Within PBE0, Sr2HfO4 (P42/ncm) is found to have a formation energy from the elements of -3.27 eV/atom. Na7Mg8Au7HfSn3Sb2O28 (P1) was studied in r2SCAN, where its formation energy from the elements equals -1.93 eV/atom. Within r2SCAN, Y10HfN12 (Cm) is found to have a formation energy from the elements of -1.83 eV/atom. Within r2SCAN+rVV10, CsBa12O12 (Fmmm) is found to have a formation energy from the elements of -2.62 eV/atom. Within r2SCAN, LuZn8Co15S32 (R3m) is found to have a formation energy from the elements of -0.66 eV/atom. Zn4B6O12Se (I-43m) was studied in r2SCAN, where its formation energy from the elements equals -2.24 eV/atom. Within r2SCAN+rVV10, CsNbHg6P13 (P-3) is found to have a formation energy from the elements of 0.00 eV/atom. Within r2SCAN, ordered Na0.5Li0.5CaLuSiO4F2 (P21) is found to have a formation energy from the elements of -3.47 eV/atom. Within r2SCAN+rVV10, Al2SnS4 (P43212) is found to have a formation energy from the elements of -1.01 eV/atom. Ca9ReO9 (P4/nmm) was studied in PBEsol, where its formation energy from the elements equals -2.81 eV/atom. Within r2SCAN, NaTaS2 (P63/mmc) is found to have a formation energy from the elements of -1.36 eV/atom. CsRbNa2HfO4 (Ima2) was studied in r2SCAN+rVV10, where its formation energy from the elements equals -2.27 eV/atom.